{"formula": "C1 Ga1 Ru3", "sg": "Pm-3m", "xc": "MACE-MPA-0 (machine-learned potential)", "longitudinal sound speed in the polycrystalline material [km s⁻¹]": 6.670, "polycrystalline transverse sound velocity [km s⁻¹]": 3.138, "Debye temperature from elastic constants [K]": 448.3}
{"formula": "Mn1 U2", "sg": "P6/mmm", "xc": "r²SCAN", "remark": "doubtful", "longitudinal sound speed in the polycrystalline material [km s⁻¹]": 4.214, "polycrystalline transverse sound velocity [km s⁻¹]": 2.803, "Debye temperature from elastic constants [K]": 352.9}
{"formula": "fcc palladium", "xc": "MACE-MPA-0 (machine-learned potential)", "longitudinal sound speed in the polycrystalline material [km s⁻¹]": 4.215, "polycrystalline transverse sound velocity [km s⁻¹]": 2.016, "Debye temperature from elastic constants [K]": 270.6, "experiment": "longitudinal speed of sound 4.54 km/s (fcc, 293 K), transverse speed of sound 1900 m/s (fcc), Debye temperature 267 K"}
{"formula": "Fe2 Ta1", "sg": "Fd-3m", "xc": "PET-OMat-S (machine-learned potential)", "longitudinal sound speed in the polycrystalline material [km s⁻¹]": 4.182, "polycrystalline transverse sound velocity [km s⁻¹]": 2.392, "Debye temperature from elastic constants [K]": 335.9}